First-principles data

Crystal  Space group  Method  Difference between the direct and fundamental band gaps (HSE06+SOC) [eV]  E<sub>g</sub>(HSE06) − E<sub>g</sub>(HSE06+SOC) [eV]
4H-carborundum  P6<sub>3</sub>mc  HSE06 with spin-orbit coupling  1.24  0.01
BiPb<sub>2</sub>NaSe<sub>2</sub>S<sub>2</sub>  R-3m  HSE06 with spin-orbit coupling  0.00  0.57
MgBi<sub>2</sub>Te<sub>4</sub>  R-3m  HSE06 with spin-orbit coupling  0.00  1.06
In<sub>4</sub>AsP<sub>3</sub>  P6<sub>3</sub>mc  HSE06 with spin-orbit coupling  0.00  0.06
Al<sub>4</sub>Cs<sub>2</sub>SiP<sub>6</sub>  P-4m2  HSE06 with spin-orbit coupling  0.00  0.00
Be<sub>2</sub>GeSi<sub>5</sub>As<sub>4</sub>  Cm  HSE06 with spin-orbit coupling  0.08  0.07
Ba<sub>3</sub>Si<sub>4</sub>Te  I4/mcm  HSE06 with spin-orbit coupling  0.00  0.00
Al<sub>2</sub>Cu<sub>2</sub>Te<sub>3</sub>Se  C2  HSE06 with spin-orbit coupling  0.00  0.16